DFT results

Within HSE06, an In dopant on a Hf site adjacent to an Al dopant on a Hf site in monoclinic HfO₂ in #14 (remark: the host may rearrange around Al_Hf–In_Hf(0)) is found to have an E_bind for Al_Hf[0] + In_Hf[0] -> (Al_Hf-In_Hf)[0] (isolated defects minus complex) of 1.75 eV.